Computed values

[r2SCAN ΔSCF on r2SCAN+rVV10 geometries] hydroxylated α-Al2O3(0001), with 15.3 bridging OH per nm², C atom (bonded to 3 H and Al; one of 2 alike) of intact adsorbed AlHMe2, coverage 0.73 per nm² (remark: its lab check passed, but had no case like this): core-level C 1s binding energy (from the vacuum level of the adsorbate-free surface, calibrated to one measured line) = 287.61 eV
[PBEsol ΔSCF on r2SCAN+rVV10 geometries] Si(100)-(2×1):H with H–Si–Si–H dimers, C atom (in C6H10; bonded to 2 C, and to Si of the surface; one of 2 alike) of reacted 3-hexyne (inserted into a surface Si-Si bond), coverage 0.85 per nm² (remark: other products may be lower): core-level C 1s binding energy (from the vacuum level of the adsorbate-free surface, calibrated to one measured line) = 288.56 eV
[r2SCAN ΔSCF on r2SCAN+rVV10 geometries] α-cristobalite SiO2(101) with 4.9 single silanols per nm², C atom (in C4H11HfO3; bonded to 3 H and C; one of 2 alike) of the adsorbed product of the step O-Hf(OEt)3* + H2O → O-Hf(OH)(OEt)2* + EtOH (earlier: Hf(OEt)4 monomer binds at O-H and loses OEt as EtOH), coverage 0.61 per nm² (remark: its lab check passed, but had no case like this; the product may have lower forms): core-level C 1s binding energy (from the vacuum level of the adsorbate-free surface, calibrated to one measured line) = 290.25 eV
[RPBE ΔSCF on r2SCAN+rVV10 geometries] (110) surface of molybdenum with a 2×1 superstructure of oxygen in threefold hollows at half-monolayer coverage, C atom (bonded to H and 2 C; one of 5 alike) of intact adsorbed PhSH, coverage 0.89 per nm² (remark: its lab check passed, but had no case like this): core-level C 1s binding energy (from the Fermi level, calibrated to one measured line) = 284.38 eV